## tetragonal AgInTe2 (silver indium ditelluride) (#122), substitutional Au impurity at the Ag site, 1 of 8 replaced
DFT (PBEsol) results
substitution energy E_sub: 0.21 eV

## HP-clinoenstatite magnesium metasilicate, substitutional Bi impurity at the Si site, 1 of 8 replaced
DFT (PBEsol) results
substitution energy E_sub: 7.48 eV

## Hf2Ti2CN3 (P4/mmm), S substituting for C, 1 in 4
DFT-LDA results
remark: doubtful: it includes the strain energy of another functional's geometry
substitution energy E_sub: 0.01 eV

## rhombohedral KBr3 (potassium tribromide) (#166), substitutional Se impurity at the Br site (2-fold site), 1 of 24 replaced
HSE06 hybrid DFT results
remark: doubtful: the run may have ended in a false, metastable or unconverged electronic or spin state
substitution energy E_sub: 1.45 eV

## tetragonal Pd5HgSe (#123), substitutional I impurity at the Se site, 1 of 4 replaced
optPBE-vdW results
remark: doubtful: it includes the strain energy of another functional's geometry
substitution energy E_sub: 0.99 eV

## β-PbO2 (P42/mnm), Sn substituting for Pb, 1 in 8
DFT-LDA results
remark: doubtful: it includes the strain energy of another functional's geometry
substitution energy E_sub: -2.50 eV

## orthorhombic TaNb2WS8 (#25), substitutional Cl impurity at the S site (next to 1 Nb and 2 Ta), 1 of 16 replaced
SCAN+rVV10 results
remark: doubtful: it includes the strain energy of another functional's geometry
substitution energy E_sub: -0.87 eV

## A15 Mo3Sn (#223), substitutional Au impurity at the Mo site, 1 of 24 replaced
vdW-DF2 results
substitution energy E_sub: 1.63 eV

## hexagonal Pt2Ni12Ge7 (#174), substitutional Si impurity at the Ge site (site 1 of 3), 1 of 14 replaced
HSE06 hybrid DFT results
remark: doubtful: it includes the strain energy of another functional's geometry
substitution energy E_sub: -0.63 eV

## tetragonal TiTaMoAl (#99), substitutional Hf impurity at the Ta site, 1 of 8 replaced
MS1 results
remark: doubtful: it includes the strain energy of another functional's geometry
substitution energy E_sub: -0.04 eV

## trigonal TaSn4S6Se4 (#156), substitutional As impurity at the S site (site 6 of 6), 1 of 18 replaced
HSE06+D3(BJ) results
substitution energy E_sub: 2.23 eV

## cinnabar-type cadmium(II) telluride (#152), substitutional Mo impurity at the Cd site, 1 of 12 replaced
MS0 results
remark: doubtful: it includes the strain energy of another functional's geometry
substitution energy E_sub: 2.66 eV

## monoclinic Mo3Al8 (#12), substitutional Pb impurity at the Al site (site 4 of 4), 1 of 24 replaced
r2SCAN meta-GGA results
substitution energy E_sub: 3.25 eV

## tetragonal Sr5Bi2O2 (#123), substitutional S impurity at the O site, 1 of 8 replaced
SevenNet-l3i5 (machine-learned potential) results
substitution energy E_sub: 1.83 eV

## trigonal Pd2Si (dipalladium silicide) (#157), substitutional In impurity at the Pd site (11-fold site), 1 of 18 replaced
DFT (PBEsol) results
remark: doubtful
substitution energy E_sub: 1.56 eV

## beta-Nb2C (P-31m), In substituting for Nb, 1 in 18
SCAN results
remark: doubtful: it includes the strain energy of another functional's geometry
substitution energy E_sub: 3.09 eV

## monoclinic Ca3IrNi6B2 (#12), substitutional C impurity at the B site, 1 of 6 replaced
DFT (PBEsol) results
substitution energy E_sub: 0.79 eV

## Ga4PAs2Sb (Pm), Se substituting for As (site 1 of 2), 1 in 8
r2SCAN+SOC results
remark: doubtful: it includes the strain energy of another functional's geometry
substitution energy E_sub: 0.25 eV

## trigonal ordered Sn0.4375Ge0.4375Si0.125 (#156), substitutional In impurity at the Ge site (site 3 of 7), 1 of 21 replaced
HSE06 hybrid DFT results
remark: doubtful: it includes the strain energy of another functional's geometry
substitution energy E_sub: 0.65 eV

## tetragonal Sr5Cu2O8 (#139), substitutional Pb impurity at the Sr site (site 2 of 2), 1 of 15 replaced
r2SCAN+rVV10+SOC results
substitution energy E_sub: 4.51 eV

## tetragonal Co2ZnGe (#123), substitutional Pd impurity at the Co site, 1 of 16 replaced
DFT (PBEsol) results
substitution energy E_sub: -0.07 eV

## monoclinic Ta2PdSe6 (#12), substitutional Nb impurity at the Ta site, 1 of 6 replaced
SevenNet-0 (machine-learned potential) results
remark: doubtful: it includes the strain energy of another functional's geometry
substitution energy E_sub: 0.02 eV

## monoclinic W2TiMoSe8 (#8), substitutional Nb impurity at the W site (site 2 of 2), 1 of 4 replaced
r2SCAN+D3(BJ) results
substitution energy E_sub: -1.03 eV

## tetragonal Sr5O4 (#87), substitutional W impurity at the Sr site (5-fold site), 1 of 20 replaced
r2SCAN+D3(BJ) results
substitution energy E_sub: 6.00 eV

## trigonal Pt2Al3 (#164), substitutional Ta impurity at the Al site (6-fold site), 1 of 18 replaced
rev-vdW-DF2 results
remark: doubtful: it includes the strain energy of another functional's geometry
substitution energy E_sub: 2.18 eV

## tetragonal W2Ag2CuAl3 (#99), substitutional vanadium impurity at the W site (next to 4 Ag, 4 Al and 4 Cu), 1 of 8 replaced
GAM results
remark: doubtful: it includes the strain energy of another functional's geometry
substitution energy E_sub: -1.44 eV

## cubic Ca4MgAu (#216), substitutional Li impurity at the Mg site, 1 of 4 replaced
MACE-MPA-0 (machine-learned potential) results
substitution energy E_sub: 0.20 eV

## tetragonal Ba4SrAu2O8 (#139), substitutional La impurity at the Ba site, 1 of 12 replaced
r2SCAN meta-GGA results
substitution energy E_sub: -1.56 eV

## Sc2Rh5B2Si (P4/mbm), Bi substituting for Si, 1 in 4
DFT (PBEsol) results
substitution energy E_sub: 2.44 eV

## cubic Ti2Ni (#227), substitutional Hf impurity at the Ti site (6-fold site), 1 of 16 replaced
r2SCAN meta-GGA results
substitution energy E_sub: 0.22 eV

## orthorhombic Ba2WO5 (#62), substitutional Ag impurity at the W site, 1 of 4 replaced
HSE06 hybrid DFT results
remark: doubtful: it includes the strain energy of another functional's geometry
substitution energy E_sub: 14.08 eV

## CaPtPdIn (F-43m), Hf substituting for Ca, 1 in 8
HSE06 hybrid DFT results
substitution energy E_sub: -1.15 eV